Crystal & Space group & Theory & Absorption cross-section at the first O K-edge peak with a full core hole [Mb] & Position of the first O K-edge XANES peak (full core hole) [eV] & Energy of the first inflection in the oxygen K-edge XANES in the full core-hole (FCH) approximation [eV] & Energy of the strongest O K-edge peak (full core hole) [eV] \\
\hline
KNiIO6 & P312 & r2SCAN, with a whole hole & 0.886 & 529.76 & 529.3 & 530.9 \\
popovite (Cu5O2(AsO4)2) & - & r2SCAN, with a whole hole & 0.773 & 532.45 & 528.9 & 535.9 \\
Ni2P2O7 (nickel(II) pyrophosphate) & C2/m, No. 12 & r2SCAN, with a whole hole & 0.191 & 532.35 & 531.8 & 536.7 \\
CuNbO3F & P-1, No. 2 & r2SCAN, with a whole hole & 0.747 & 531.09 & 529.4 & 534.8 \\